With PBEsol, we obtain for PtPd2Cu9 [P4/mmm, tetragonal] an average volume per atom of 12.3 Å³/atom.